DFT results

## CoNi₃B₂ (Fmm2, #42)
PBE results
density of states within about 0.2 eV of the Fermi energy: 0.703 states/eV per atom
DOS spin polarization near EF: -15.67 %
largest local spin magnetic moment μ_spin: 0.817 μ_B

## Ru₂Pt (Immm, #71)
PBEsol results
density of states within about 0.2 eV of the Fermi energy: 0.778 states/eV per atom
average Fermi velocity: 5.062 10⁵ m/s
Drude plasma energy ħω_p averaged over directions: 7.001 eV
mean ρ0 × λ over crystal directions: 6.316 10⁻¹⁶ Ω m²

## CoNi6Cu (P4/mmm), +1.6% uniaxial strain along [001]
PBEsol results
density of states within about 0.2 eV of the Fermi energy: 1.174 states/eV per atom
DOS spin polarization near EF: -71.88 %
largest local spin magnetic moment μ_spin: 1.835 μ_B
strain energy: 1.364 meV per atom

## NbMoS₂Se₂ (P6̄m2, #187), +3% (0001) biaxial strain
LDA results
density of states within about 0.2 eV of the Fermi energy: 0.507 states/eV per atom

## Hf₄ZrC₂N₃ (Imm2, #44), -3% (001) biaxial strain
PBE results
density of states within about 0.2 eV of the Fermi energy: 0.232 states/eV per atom
strain energy: 39.82 meV per atom
mean biaxial stress (tension positive): -18.11 GPa

## CoAuTl₃ (P3m1, #156)
PBEsol results
density of states within about 0.2 eV of the Fermi energy: 0.408 states/eV per atom

## monoclinic WP₂
PBEsol results
density of states within about 0.2 eV of the Fermi energy: 0.275 states/eV per atom

## VGe2Sb (R3m), +3.6% biaxial strain in the (0001) plane
PBEsol results
density of states within about 0.2 eV of the Fermi energy: 0.820 states/eV per atom
average Fermi velocity: 2.315 10⁵ m/s
strain energy: 17.47 meV per atom
mean biaxial stress (tension positive): 3.873 GPa

## GeGa₂Te₄ (R3̄m, #166), using the GeSc₂Te₄ cell parameters
rev-vdW-DF2 results
density of states within about 0.2 eV of the Fermi energy: 0.637 states/eV per atom

## Ag₃Ni₂In (P6̄m2, #187), +2% (0001) biaxial strain
rSCAN results
density of states within about 0.2 eV of the Fermi energy: 0.584 states/eV per atom

## MoSnS₄, sheet
RPBE results
density of states within about 0.2 eV of the Fermi energy: 0.369 states/eV per atom

## InGaSb2 (Cm)
PBEsol results
density of states within about 0.2 eV of the Fermi energy: 0.404 states/eV per atom
average Fermi velocity: 8.991 10⁵ m/s

## Ru₂Ni₂Cu (C2/m, #12), -1.6% (100) biaxial strain
PBEsol results
density of states within about 0.2 eV of the Fermi energy: 1.126 states/eV per atom
strain energy: 8.139 meV per atom
mean biaxial stress (tension positive): -6.967 GPa

## LuNi2Si2 (I4/mmm), -1% biaxial strain in the (001) plane
LDA results
density of states within about 0.2 eV of the Fermi energy: 0.630 states/eV per atom

## InBSb₂ (P4̄m2, #115), ε_[001] = +3%, uniaxial
PBEsol results
remark: doubtful
density of states within about 0.2 eV of the Fermi energy: 0.178 states/eV per atom

## SrHfTe₆, sheet, both in-plane lattice constants changed by +4%
BLYP results
density of states within about 0.2 eV of the Fermi energy: 0.652 states/eV per atom
strain energy: 29.23 meV per atom
average in-plane stress σ2D (+ tensile, − compressive): 3.788 N/m